Simulation summary

Crystal  Symmetry  Case  Theory  Remark  Result
GaSb (F-43m) with Si on 6.25% of the Ga sites (1.1×10²¹ cm⁻³)  -  periodic array of neutral dopants, at the undoped r2SCAN+rVV10 lattice, no spin-orbit coupling  LAK on r2SCAN geometries  the same calculation in HSE06 missed its lab check; the sampled k-points may miss some valleys  Fermi level relative to the valence band maximum 1.258 eV; shift of the absorption edge to higher energy 0.552 eV; optical effective mass of the conduction electrons 0.214 mₑ; ħω_p 2.66 eV
HF-mediated Si–O bond scission in the SiO2 model cluster Si(OH)F2-OSiH3 in water  -  4 further explicit waters, etchant at 1 mol/L, associative path  ωB97M-V/C-PCM//B3LYP-D4  this method missed its lab check; the change with temperature is unreliable  common logarithm of the transition-state theory (TST) rate per bond per second in 1 molar etchant at 80 °C 4.0
polar orthorhombic Hf0.5Zr0.5O2 (space group 29) with cation-site Be at 3.12% and compensating O vacancies on 1.56% of the O sublattice  -  (001) film at 0% biaxial strain, one quasi-random Zr16Hf15BeO63 cell, uniform polarization reversal with oxygen crossing the cation planes, through Pbcm  r2SCAN+rVV10  not checked against measurements  energy barrier to polarisation reversal, ΔEb 145.8 meV per formula unit; E_reversed − E_initial (dopants fixed in place) 1.0 meV per formula unit; ferroelectric polarization Ps along c, half of the total reversal 2P_s 71.3 μC/cm2
wurtzite AlN  P63mc  P on Al's site, net spin 1 μB at charge -3 and 0 μB at charge -4  HSE06 hybrid DFT  one charge is never the lowest (negative U); an unsure charge correction; such energies were too low in their lab check  E_opt (vertical), electron photoionization to the conduction band from charge -4 0.97 eV; vertical photoluminescence energy for hole capture at charge -4 4.62 eV